Computed values

| formula | space group | case | method | remark | result |
|---|---|---|---|---|---|
| B2 AlIr | - | at 16 gigapascals | WC | - | density of electronic states g(E) within roughly 0.2 eV on either side of the Fermi level 0.251 states/eV per atom; mean Fermi speed 4.670 10⁵ m/s |
| AgCu3 | C2/m | +2.4% biaxial strain in the (001) plane, other dimensions held | PBEsol | - | density of electronic states g(E) within roughly 0.2 eV on either side of the Fermi level 0.309 states/eV per atom; mean Fermi speed 9.923 10⁵ m/s; strain energy per atom 13.62 meV per atom; mean in-plane stress σ_∥ (positive = tensile) 6.744 GPa |
| AlHf7N2 | Fm-3m | - | r2SCAN | - | density of electronic states g(E) within roughly 0.2 eV on either side of the Fermi level 0.819 states/eV per atom; modulus of rigidity (Hill average) 72.04 GPa; VRH Young's modulus 187.9 GPa; elastic tensor component C11 249.5 GPa; elastic tensor component C12 115.0 GPa; elastic tensor component C44 75.43 GPa |
| IrLa4S2Se | P2/m | [001] axis strained uniaxially by +2.4% | vdW-DF2 | - | density of electronic states g(E) within roughly 0.2 eV on either side of the Fermi level 0.769 states/eV per atom |
| CdGeNSr2 | P21/m | -1% biaxial strain parallel to (001) | r2SCAN | - | density of electronic states g(E) within roughly 0.2 eV on either side of the Fermi level 0.433 states/eV per atom; strain energy per atom 1.601 meV per atom; mean in-plane stress σ_∥ (positive = tensile) -1.052 GPa |
| CdSe2Sn2Te | I4/mmm | - | OFR2 | - | density of electronic states g(E) within roughly 0.2 eV on either side of the Fermi level 0.204 states/eV per atom |
| CeCu2Si2 | I4/mmm | - | LDA | - | density of electronic states g(E) within roughly 0.2 eV on either side of the Fermi level 1.302 states/eV per atom |
| CGe3Hf2Si2 | Cmm2 | - | PBEsol | - | density of electronic states g(E) within roughly 0.2 eV on either side of the Fermi level 0.388 states/eV per atom |
| MnNi3Pt | I4mm | constrained to the MnNi3Co lattice | PBEsol | - | density of electronic states g(E) within roughly 0.2 eV on either side of the Fermi level 1.370 states/eV per atom; spin polarization near E_F 23.56 %; largest local magnetic moment (spin contribution) 2.282 μB |
| Bi2In | P6/mmm | [1-100] axis strained uniaxially by -0.8% | optB88-vdW | - | density of electronic states g(E) within roughly 0.2 eV on either side of the Fermi level 0.528 states/eV per atom |
| CoCuIn2Ni2 | P3m1 | -1.5% biaxial strain parallel to (0001) | r2SCAN | - | density of electronic states g(E) within roughly 0.2 eV on either side of the Fermi level 0.434 states/eV per atom; spin polarization near E_F -10.49 %; largest local magnetic moment (spin contribution) 1.441 μB |
| Ti3NiS6 | R-3 | -0.8% biaxial strain in the (0001) plane | AM05 | - | density of electronic states g(E) within roughly 0.2 eV on either side of the Fermi level 0.354 states/eV per atom; strain energy per atom 1.157 meV per atom; mean in-plane stress σ_∥ (positive = tensile) -1.491 GPa |
| Co2Ta | Fd-3m | [111] axis strained uniaxially by -4.5% | optB88-vdW | - | density of electronic states g(E) within roughly 0.2 eV on either side of the Fermi level 1.503 states/eV per atom; spin polarization near E_F -5.91 %; largest local magnetic moment (spin contribution) 0.182 μB |
| MoReS4 | - | two-dimensional (2D) nanosheet, +4.5% equibiaxial in-plane strain | optB88-vdW | - | density of electronic states g(E) within roughly 0.2 eV on either side of the Fermi level 0.418 states/eV per atom; strain energy per atom 28.63 meV per atom; average in-plane stress σ_2D (+ tensile, − compressive) 3.764 N/m |
| Co3Pd | Imm2 | - | WC | - | density of electronic states g(E) within roughly 0.2 eV on either side of the Fermi level 0.901 states/eV per atom; mean Fermi speed 3.386 10⁵ m/s; spin polarization near E_F -68.21 %; largest local magnetic moment (spin contribution) 1.783 μB |
| FeW4 | I4/m | constrained to the Cr4Fe lattice | BLYP | - | density of electronic states g(E) within roughly 0.2 eV on either side of the Fermi level 0.749 states/eV per atom; spin polarization near E_F 9.23 %; largest local magnetic moment (spin contribution) 0.949 μB |
| F6HgTc | C2/m | [001]–[010] shear strain: +1.12% | LDA | doubtful: the average over energy may be far from the value at the Fermi level itself, and can even change the other way | density of electronic states g(E) within roughly 0.2 eV on either side of the Fermi level 1.515 states/eV per atom |
| BaCaPd2Si2 | P4mm | - | r2SCAN | - | density of electronic states g(E) within roughly 0.2 eV on either side of the Fermi level 0.640 states/eV per atom |
| B2Fe3U | P6/mmm | +4.5% biaxial strain parallel to (0001) | PBEsol | - | density of electronic states g(E) within roughly 0.2 eV on either side of the Fermi level 0.977 states/eV per atom; strain energy per atom 62.47 meV per atom; mean in-plane stress σ_∥ (positive = tensile) 19.67 GPa |
| GaTi3 | I4/mmm | +3% biaxial strain parallel to (001) | WC | - | density of electronic states g(E) within roughly 0.2 eV on either side of the Fermi level 1.057 states/eV per atom; mean Fermi speed 2.253 10⁵ m/s |
| YRu2Hg3 | P6/mmm | - | r2SCAN | - | density of electronic states g(E) within roughly 0.2 eV on either side of the Fermi level 0.661 states/eV per atom; spin polarization near E_F -34.63 %; largest local magnetic moment (spin contribution) 1.182 μB |
| Cu3Ga | Pm-3m | - | HISS | - | density of electronic states g(E) within roughly 0.2 eV on either side of the Fermi level 0.223 states/eV per atom; mean Fermi speed 13.98 10⁵ m/s; modulus of rigidity (Hill average) 37.14 GPa; VRH Young's modulus 101.6 GPa; elastic tensor component C11 139.8 GPa; elastic tensor component C12 121.7 GPa |
| CaSiZn | P-6m2 | - | HISS | - | density of electronic states g(E) within roughly 0.2 eV on either side of the Fermi level 0.297 states/eV per atom; mean Fermi speed 5.294 10⁵ m/s |
| C6K2TaZr | Fm-3m | - | LDA | doubtful | density of electronic states g(E) within roughly 0.2 eV on either side of the Fermi level 0.606 states/eV per atom |